Calculated properties

When Re on Hf's site in monoclinic HfO2 [P21/c] (net spin 1 μB at charge -4 and 0 μB at charge -5) is calculated with DFT (r2SCAN) (remark: an unsure charge correction; the host also self-traps holes; such values missed their lab check), the emission bandwidth at 0 K for hole capture by a center of charge -5 is 0.45 eV.

When a vacancy of N next to a vacancy of Si in β-Si3N4 [P63/m] (on the N site with 3 Si neighbours at a mean 1.73 Å, net spin 0 μB at charge -1 and 1 μB at charge -2, in a metastable form at charge -1) is calculated with HISS (remark: one charge is never the lowest (negative U); such values missed their lab check), the emission bandwidth at 0 K for electron capture by a center of charge -1 is 0.65 eV and the emission bandwidth at 0 K for hole capture by a center of charge -2 is 0.61 eV.

We ran DFT (r2SCAN) on interstitial Ta in diamond cubic Si [Fd-3m] (net spin 2 μB at charge +1 and 1 μB at charge 0) (remark: the spin is unsure; such values missed their lab check) and found that its emission bandwidth at 0 K for electron capture by a center of charge +1 is 0.09 eV and its emission bandwidth at 0 K for hole capture by a center of charge 0 is 0.09 eV.

We ran DD-r²SCAN on Tc on Si's site in 4H-SiC [P63mc] (on the quasi-cubic site of Si, net spin 2 μB at charge +1 and 1 μB at charge 0) (remark: such values missed their lab check) and found that its emission bandwidth at 0 K for electron capture by a center of charge +1 is 0.32 eV and its emission bandwidth at 0 K for hole capture by a center of charge 0 is 0.33 eV.